Computed values

When interstitial H at the asymmetric 52.2° grain boundary (3 -4 0)/(2 -11 10) (Σ75) in bcc Mo (site ranked 3 of 210 from the most stable by a learned potential, 0.67 solute atoms per nm²) is calculated with GGA-PBEsol (remark: not checked against measurements), the solute energy relative to that at its most favourable site in bulk Mo (negative values indicate a segregation tendency) is -0.93 eV.